Calculated properties

At the hybrid DFT (HSE06) level, layered perovskite RbPrTa₂O₇ (space group P4/mmm) (remark: 4f levels left out) shows a calculated energy band gap of 3.87 eV.

At the hybrid DFT (HSE06) level, CaWN2 (space group P63/mmc) shows a calculated energy band gap of 0.67 eV.